Simulation summary

amorphous indium gallium zinc oxide with an atomic ratio of In:Ga:Zn = 3:2:1, mean spectrum of 8 random O atoms, pristine structure from quench run 8, 1 eV line broadening, absolute energy scale set by the measured peak of ZnO | r2SCAN with a full core hole (remark: such values missed their lab check; a learned potential made the glass) | O K-edge absorption threshold (taken at a cross-section of 0.25 Mb): 532.11 eV | normalized first moment of the O K-edge XAS spectrum over 528–548 eV: 538.63 eV | O K-edge XAS peak position (1st of 2 peaks): 534.4 eV | position of the 2nd of 2 oxygen K-edge absorption peaks: 537.6 eV
amorphous In-Zn oxide (In:Zn = 1:5), O atom (neighbours Zn at 1.91 Å (which has 4 O), Zn at 1.97 Å (4 O), Zn at 2.02 Å (4 O), In at 2.25 Å (6 O)), defect-free, quenched sample 1, 1 eV broadening, energy scale calibrated to ZnO's measured peak | r2SCAN with a full core hole (remark: such values missed their lab check; a learned potential made the glass) | O K-edge absorption threshold (taken at a cross-section of 0.25 Mb): 532.09 eV | normalized first moment of the O K-edge XAS spectrum over 528–548 eV: 538.54 eV | O K-edge XAS peak position (1st of 2 peaks): 534.2 eV | position of the 2nd of 2 oxygen K-edge absorption peaks: 539.9 eV
amorphous Ga-Zn oxide (Ga:Zn = 1:5), O atom (neighbours Ga at 1.84 Å (which has 4 O), Zn at 1.90 Å (3 O), Zn at 1.95 Å (4 O); 2.86 Å from the defect) at an O vacancy (charge 0; the missing O was bonded to 4 Zn; nearest metals Zn at 1.6 Å, Zn at 1.7 Å, Zn at 1.7 Å, Zn at 2.0 Å and Zn at 3.1 Å), 1 eV broadening, energy scale calibrated to ZnO's measured peak | r2SCAN with half a core hole (remark: such values missed their lab check; a learned potential made the glass) | O K-edge absorption threshold (taken at a cross-section of 0.25 Mb): 531.49 eV | normalized first moment of the O K-edge XAS spectrum over 528–548 eV: 539.01 eV | O K-edge XAS peak position (1st of 3 peaks): 536.6 eV | position of the 2nd of 3 oxygen K-edge absorption peaks: 538.8 eV | O K-edge XANES peak position (peak 3 of 3): 542.7 eV
amorphous Ga-Zn-O with Ga:Zn = 2:1, O atom (neighbours Ga at 1.84 Å (which has 4 O), Ga at 1.89 Å (3 O), Zn at 2.05 Å (4 O); 2.44 Å from the defect) at an O vacancy (charge 0; the missing O was bonded to 2 Ga and 1 Zn; nearest metals Ga at 1.4 Å, Ga at 1.7 Å, Zn at 2.1 Å, Ga at 3.5 Å and Ga at 3.8 Å), convolved with a 1 eV broadening function, energies calibrated on the observed peak of ZnO | LAK with a full core hole on r2SCAN geometries (remark: such values missed their lab check; a learned potential made the glass) | O K-edge absorption threshold (taken at a cross-section of 0.25 Mb): 531.96 eV | normalized first moment of the O K-edge XAS spectrum over 528–548 eV: 538.61 eV | O K-edge XAS peak position (1st of 3 peaks): 533.1 eV | position of the 2nd of 3 oxygen K-edge absorption peaks: 537.1 eV | O K-edge XANES peak position (peak 3 of 3): 543.3 eV
amorphous Ga-Zn-O with Ga:Zn = 5:1, O atom (neighbours Ga at 1.83 Å (which has 4 O), Ga at 1.90 Å (4 O), Zn at 1.95 Å (4 O)), pristine structure from quench run 7, 1 eV line broadening, absolute energy scale set by the measured peak of ZnO | r2SCAN with a full core hole (remark: such values missed their lab check; a learned potential made the glass) | O K-edge absorption threshold (taken at a cross-section of 0.25 Mb): 532.68 eV | normalized first moment of the O K-edge XAS spectrum over 528–548 eV: 538.76 eV | photon energy hν of the single maximum in the O K-edge photoabsorption cross-section: 537.8 eV
underdense amorphous InGaZnO$_{4}$ of density 5.24 g/cm³, O atom (neighbours Ga at 1.81 Å (which has 4 O), In at 2.06 Å (5 O), In at 2.11 Å (6 O); 2.13 Å from the defect) at an O vacancy (charge +2; the missing O was bonded to 1 In, 1 Ga and 1 Zn; nearest metals Ga at 2.4 Å, In at 2.5 Å, Zn at 2.6 Å, Ga at 2.8 Å and Zn at 3.3 Å), convolved with a 1 eV broadening function, energies calibrated on the observed peak of ZnO | r2SCAN with a full core hole (remark: such values missed their lab check; a learned potential made the glass) | O K-edge absorption threshold (taken at a cross-section of 0.25 Mb): 532.07 eV | normalized first moment of the O K-edge XAS spectrum over 528–548 eV: 538.64 eV | O K-edge XAS peak position (1st of 3 peaks): 534.1 eV | position of the 2nd of 3 oxygen K-edge absorption peaks: 536.6 eV | O K-edge XANES peak position (peak 3 of 3): 540.2 eV
amorphous indium gallium zinc oxide with an atomic ratio of In:Ga:Zn = 1:1:4, O atom (neighbours Ga at 1.86 Å (which has 4 O), Zn at 2.07 Å (5 O), Zn at 2.09 Å (4 O), In at 2.25 Å (5 O)), pristine structure from quench run 5, 1 eV line broadening, absolute energy scale set by the measured peak of ZnO | LAK with a full core hole on r2SCAN geometries (remark: such values missed their lab check; a learned potential made the glass) | O K-edge absorption threshold (taken at a cross-section of 0.25 Mb): 532.01 eV | normalized first moment of the O K-edge XAS spectrum over 528–548 eV: 538.66 eV | O K-edge XAS peak position (1st of 3 peaks): 533.6 eV | position of the 2nd of 3 oxygen K-edge absorption peaks: 542.1 eV | O K-edge XANES peak position (peak 3 of 3): 547.2 eV
amorphous Ga-Zn-O with Ga:Zn = 1:2, O atom (neighbours Ga at 1.88 Å (which has 4 O), Zn at 1.92 Å (4 O), Zn at 2.05 Å (4 O), Zn at 2.18 Å (5 O)), pristine structure from quench run 1, 1 eV line broadening, absolute energy scale set by the measured peak of ZnO | r2SCAN with half a core hole (remark: such values missed their lab check; a learned potential made the glass) | O K-edge absorption threshold (taken at a cross-section of 0.25 Mb): 532.03 eV | normalized first moment of the O K-edge XAS spectrum over 528–548 eV: 539.10 eV | O K-edge XAS peak position (1st of 3 peaks): 534.5 eV | position of the 2nd of 3 oxygen K-edge absorption peaks: 537.4 eV | O K-edge XANES peak position (peak 3 of 3): 539.7 eV
amorphous indium gallium zinc oxide with an atomic ratio of In:Ga:Zn = 1:3:2, O atom (neighbours Ga at 1.85 Å (which has 4 O), Zn at 1.90 Å (4 O), Zn at 1.91 Å (4 O)), pristine structure from quench run 6, 1 eV line broadening, absolute energy scale set by the measured peak of ZnO | r2SCAN with a full core hole (remark: such values missed their lab check; a learned potential made the glass) | O K-edge absorption threshold (taken at a cross-section of 0.25 Mb): 532.38 eV | normalized first moment of the O K-edge XAS spectrum over 528–548 eV: 538.76 eV | O K-edge XAS peak position (1st of 4 peaks): 535.6 eV | position of the 2nd of 4 oxygen K-edge absorption peaks: 538.4 eV | O K-edge XANES peak position (peak 3 of 4): 543.1 eV | O K-edge XAS peak position (4th of 4 peaks): 545.5 eV
amorphous In-Zn-O with In:Zn = 5:1, O atom (of a hydroxyl; neighbours In at 2.18 Å (which has 6 O), In at 2.29 Å (6 O), In at 2.56 Å (6 O); H at 0.975 Å; 0.97 Å from the defect) at interstitial H (charge +1; as a hydroxyl; nearest metals Zn at 2.5 Å, In at 2.6 Å, In at 2.7 Å, In at 2.9 Å and In at 3.1 Å), convolved with a 1 eV broadening function, energies calibrated on the observed peak of ZnO | LAK with a full core hole on r2SCAN geometries (remark: such values missed their lab check; a learned potential made the glass) | O K-edge absorption threshold (taken at a cross-section of 0.25 Mb): 533.46 eV | normalized first moment of the O K-edge XAS spectrum over 528–548 eV: 539.32 eV | O K-edge XAS peak position (1st of 3 peaks): 535.0 eV | position of the 2nd of 3 oxygen K-edge absorption peaks: 538.0 eV | O K-edge XANES peak position (peak 3 of 3): 544.8 eV
amorphous In-Ga-O with In:Ga = 2:1, O atom (neighbours Ga at 1.88 Å (which has 4 O), In at 2.09 Å (5 O), In at 2.13 Å (5 O); 2.59 Å from the defect) at an O vacancy (charge +2; the missing O was bonded to 4 In; nearest metals In at 2.1 Å, In at 2.2 Å, In at 2.4 Å, In at 2.7 Å and In at 3.2 Å), convolved with a 1 eV broadening function, energies calibrated on the observed peak of ZnO | r2SCAN with half a core hole (remark: such values missed their lab check; a learned potential made the glass) | O K-edge absorption threshold (taken at a cross-section of 0.25 Mb): 531.00 eV | normalized first moment of the O K-edge XAS spectrum over 528–548 eV: 538.61 eV | O K-edge XAS peak position (1st of 3 peaks): 533.7 eV | position of the 2nd of 3 oxygen K-edge absorption peaks: 537.2 eV | O K-edge XANES peak position (peak 3 of 3): 540.3 eV
amorphous Ga-Zn oxide (Ga:Zn = 1:1), O atom (neighbours Ga at 1.84 Å (which has 4 O), Zn at 1.92 Å (4 O), Zn at 2.01 Å (4 O)), defect-free, quenched sample 6, 1 eV broadening, energy scale calibrated to ZnO's measured peak | LAK with a full core hole on r2SCAN geometries (remark: such values missed their lab check; a learned potential made the glass) | O K-edge absorption threshold (taken at a cross-section of 0.25 Mb): 531.99 eV | normalized first moment of the O K-edge XAS spectrum over 528–548 eV: 538.50 eV | O K-edge XAS peak position (1st of 2 peaks): 533.7 eV | position of the 2nd of 2 oxygen K-edge absorption peaks: 537.3 eV
amorphous indium gallium zinc oxide with an atomic ratio of In:Ga:Zn = 1:3:6, O atom (neighbours Ga at 1.90 Å (which has 4 O), Zn at 1.97 Å (4 O), Zn at 2.02 Å (4 O), Zn at 2.09 Å (4 O); 1.88 Å from the defect) at an O vacancy (charge +2; the missing O was bonded to 1 Ga and 2 Zn; nearest metals Zn at 1.8 Å, Ga at 2.4 Å, Zn at 2.5 Å, Zn at 2.7 Å and Ga at 2.8 Å), convolved with a 1 eV broadening function, energies calibrated on the observed peak of ZnO | r2SCAN with a full core hole (remark: such values missed their lab check; a learned potential made the glass; includes a lasting rearrangement of the glass) | O K-edge absorption threshold (taken at a cross-section of 0.25 Mb): 532.63 eV | normalized first moment of the O K-edge XAS spectrum over 528–548 eV: 538.47 eV | O K-edge XAS peak position (1st of 2 peaks): 533.9 eV | position of the 2nd of 2 oxygen K-edge absorption peaks: 539.6 eV
amorphous indium gallium zinc oxide with an atomic ratio of In:Ga:Zn = 1:4:1, O atom (neighbours Ga at 1.87 Å (which has 4 O), Zn at 1.92 Å (4 O), In at 2.21 Å (6 O)), pristine structure from quench run 1, 1 eV line broadening, absolute energy scale set by the measured peak of ZnO | LAK with a full core hole on r2SCAN geometries (remark: such values missed their lab check; a learned potential made the glass) | O K-edge absorption threshold (taken at a cross-section of 0.25 Mb): 531.83 eV | normalized first moment of the O K-edge XAS spectrum over 528–548 eV: 538.35 eV | O K-edge XAS peak position (1st of 3 peaks): 533.8 eV | position of the 2nd of 3 oxygen K-edge absorption peaks: 536.8 eV | O K-edge XANES peak position (peak 3 of 3): 543.2 eV
Ga$_{2}$O$_{3}$ in the amorphous phase, O atom (neighbours Ga at 1.75 Å (which has 3 O), Ga at 1.81 Å (4 O); 2.66 Å from the defect) at an O vacancy (charge +2; the missing O was bonded to 3 Ga; nearest metals Ga at 2.4 Å, Ga at 2.5 Å, Ga at 2.7 Å, Ga at 3.1 Å and Ga at 3.7 Å), convolved with a 1 eV broadening function, energies calibrated on the observed peak of ZnO | r2SCAN with a full core hole (remark: such values missed their lab check; a learned potential made the glass; includes a lasting rearrangement of the glass) | O K-edge absorption threshold (taken at a cross-section of 0.25 Mb): 530.46 eV | normalized first moment of the O K-edge XAS spectrum over 528–548 eV: 538.41 eV | O K-edge XAS peak position (1st of 4 peaks): 531.0 eV | position of the 2nd of 4 oxygen K-edge absorption peaks: 533.1 eV | O K-edge XANES peak position (peak 3 of 4): 537.8 eV | O K-edge XAS peak position (4th of 4 peaks): 540.7 eV
amorphous indium gallium zinc oxide with an atomic ratio of In:Ga:Zn = 1:1:2, O atom (neighbours Zn at 1.88 Å (which has 3 O), In at 2.12 Å (5 O), In at 2.19 Å (5 O); 2.44 Å from the defect) at an O vacancy (charge +2; the missing O was bonded to 1 In and 3 Zn; nearest metals In at 2.1 Å, Zn at 2.3 Å, Zn at 2.5 Å, Zn at 2.8 Å and Ga at 3.4 Å), convolved with a 1 eV broadening function, energies calibrated on the observed peak of ZnO | LAK with a full core hole on r2SCAN geometries (remark: such values missed their lab check; a learned potential made the glass) | O K-edge absorption threshold (taken at a cross-section of 0.25 Mb): 530.88 eV | normalized first moment of the O K-edge XAS spectrum over 528–548 eV: 538.14 eV | O K-edge XAS peak position (1st of 3 peaks): 531.9 eV | position of the 2nd of 3 oxygen K-edge absorption peaks: 536.4 eV | O K-edge XANES peak position (peak 3 of 3): 540.2 eV
amorphous In-Ga-O with In:Ga = 3:1, O atom (neighbours Ga at 1.97 Å (which has 5 O), In at 2.24 Å (4 O), In at 2.24 Å (6 O), In at 2.28 Å (5 O); 2.61 Å from the defect) at an O vacancy (charge 0; the missing O was bonded to 3 In and 1 Ga; nearest metals In at 1.7 Å, In at 2.0 Å, Ga at 2.4 Å, In at 2.7 Å and In at 3.6 Å), convolved with a 1 eV broadening function, energies calibrated on the observed peak of ZnO | r2SCAN with a full core hole (remark: such values missed their lab check; a learned potential made the glass) | O K-edge absorption threshold (taken at a cross-section of 0.25 Mb): 531.84 eV | normalized first moment of the O K-edge XAS spectrum over 528–548 eV: 538.33 eV | O K-edge XAS peak position (1st of 2 peaks): 533.6 eV | position of the 2nd of 2 oxygen K-edge absorption peaks: 538.4 eV
amorphous In-Ga-O with In:Ga = 1:2, O atom (of those within 4 Å) whose 1s level changes most at an O vacancy (charge 0) | r2SCAN with half a core hole (remark: such values missed their lab check; a learned potential made the glass; some sites may ionize in a larger cell; some sites include a lasting rearrangement of the glass) | ⟨E$_{onset}$⟩ of O K-edge XAS over the 3 sites bound to 2 In and 2 Ga (σ = 0.25 Mb, 1 eV smearing, energy scale set by the measured ZnO peak): 531.55 eV | ⟨E$_{onset}$⟩ of O K-edge XAS over the 14 sites bound to 1 In and 2 Ga (σ = 0.25 Mb, 1 eV smearing, energy scale set by the measured ZnO peak): 532.15 eV | O K-edge XAS centroid (528–548 eV, 1 eV broadening, calibrated to the measured ZnO peak, averaged over 33 sites): 538.92 eV | centroid energy E$_{c}$ of the O K-edge X-ray absorption spectrum (integration window 528–548 eV, 1 eV broadening, measured ZnO peak as energy calibrant, smallest value for 33 sites): 538.30 eV | normalized first moment of the O K-edge XAS over 528–548 eV (1 eV broadening, energy axis aligned to the experimental ZnO peak, highest of 33 sites): 539.54 eV | 1σ width of the distribution of O K-edge spectral centroids over 33 absorbing sites: 0.35 eV
amorphous indium gallium zinc oxide with an atomic ratio of In:Ga:Zn = 10:1:1, O atom (neighbours In at 2.06 Å (which has 5 O), In at 2.11 Å (5 O), In at 2.15 Å (5 O)), pristine structure from quench run 5, 1 eV line broadening, absolute energy scale set by the measured peak of ZnO | LAK with a full core hole on r2SCAN geometries (remark: such values missed their lab check; a learned potential made the glass) | O K-edge absorption threshold (taken at a cross-section of 0.25 Mb): 530.96 eV | normalized first moment of the O K-edge XAS spectrum over 528–548 eV: 538.36 eV | O K-edge XAS peak position (1st of 2 peaks): 533.5 eV | position of the 2nd of 2 oxygen K-edge absorption peaks: 538.4 eV
amorphous In-Zn oxide (In:Zn = 1:2), O atom (neighbours Zn at 1.94 Å (which has 4 O), Zn at 1.97 Å (3 O), Zn at 2.07 Å (4 O), Zn at 2.17 Å (5 O); 2.73 Å from the defect) at an O vacancy (charge +2; the missing O was bonded to 1 In and 3 Zn; nearest metals Zn at 2.0 Å, Zn at 2.2 Å, In at 2.4 Å, Zn at 2.7 Å and Zn at 3.3 Å), 1 eV broadening, energy scale calibrated to ZnO's measured peak | r2SCAN with a full core hole (remark: such values missed their lab check; a learned potential made the glass; includes a lasting rearrangement of the glass) | O K-edge absorption threshold (taken at a cross-section of 0.25 Mb): 531.28 eV | normalized first moment of the O K-edge XAS spectrum over 528–548 eV: 538.33 eV | O K-edge XAS peak position (1st of 3 peaks): 533.1 eV | position of the 2nd of 3 oxygen K-edge absorption peaks: 537.5 eV | O K-edge XANES peak position (peak 3 of 3): 540.9 eV
amorphous indium gallium zinc oxide with an atomic ratio of In:Ga:Zn = 1:2:1, O atom (of a hydroxyl; neighbours Ga at 1.93 Å (which has 5 O), Ga at 1.94 Å (4 O); H at 0.970 Å; 0.97 Å from the defect) at interstitial H (charge +1; as a hydroxyl; nearest metals Ga at 2.5 Å, Ga at 2.5 Å, Zn at 2.9 Å, In at 3.0 Å and In at 3.9 Å), convolved with a 1 eV broadening function, energies calibrated on the observed peak of ZnO | LAK with a full core hole on r2SCAN geometries (remark: such values missed their lab check; a learned potential made the glass) | O K-edge absorption threshold (taken at a cross-section of 0.25 Mb): 533.83 eV | normalized first moment of the O K-edge XAS spectrum over 528–548 eV: 539.25 eV | O K-edge XAS peak position (1st of 2 peaks): 536.2 eV | position of the 2nd of 2 oxygen K-edge absorption peaks: 538.9 eV
amorphous indium gallium zinc oxide with an atomic ratio of In:Ga:Zn = 2:3:1, O atom (of a hydroxyl; neighbours In at 2.23 Å (which has 6 O), In at 2.26 Å (5 O), In at 2.40 Å (6 O); H at 0.984 Å; 0.98 Å from the defect) at interstitial H (charge +1; as a hydroxyl; nearest metals Ga at 2.5 Å, In at 2.6 Å, In at 2.6 Å, In at 2.8 Å and Zn at 3.2 Å), convolved with a 1 eV broadening function, energies calibrated on the observed peak of ZnO | LAK with a full core hole on r2SCAN geometries (remark: such values missed their lab check; a learned potential made the glass; includes a lasting rearrangement of the glass) | O K-edge absorption threshold (taken at a cross-section of 0.25 Mb): 533.54 eV | normalized first moment of the O K-edge XAS spectrum over 528–548 eV: 538.96 eV | O K-edge XAS peak position (1st of 3 peaks): 535.0 eV | position of the 2nd of 3 oxygen K-edge absorption peaks: 536.6 eV | O K-edge XANES peak position (peak 3 of 3): 538.4 eV
amorphous In-Ga-O with In:Ga = 1:5, O atom (of those within 4 Å) whose 1s level changes most at an O vacancy (charge +2) | LAK with a full core hole on r2SCAN geometries (remark: such values missed their lab check; a learned potential made the glass; some sites aren't minima in HSE06; most sites include a lasting rearrangement of the glass) | ⟨E$_{onset}$⟩ of O K-edge XAS over the 4 sites bound to 2 In and 2 Ga (σ = 0.25 Mb, 1 eV smearing, energy scale set by the measured ZnO peak): 532.47 eV | ⟨E$_{onset}$⟩ of O K-edge XAS over the 6 sites bound to 1 In and 2 Ga (σ = 0.25 Mb, 1 eV smearing, energy scale set by the measured ZnO peak): 532.16 eV | O K-edge XAS centroid (528–548 eV, 1 eV broadening, calibrated to the measured ZnO peak, averaged over 38 sites): 538.56 eV | centroid energy E$_{c}$ of the O K-edge X-ray absorption spectrum (integration window 528–548 eV, 1 eV broadening, measured ZnO peak as energy calibrant, smallest value for 38 sites): 537.95 eV | normalized first moment of the O K-edge XAS over 528–548 eV (1 eV broadening, energy axis aligned to the experimental ZnO peak, highest of 38 sites): 539.16 eV | 1σ width of the distribution of O K-edge spectral centroids over 38 absorbing sites: 0.25 eV